First-principles data

rock-salt AmAs was studied in rVV10, where its net magnetization equals 3.01 Bohr magnetons per atom.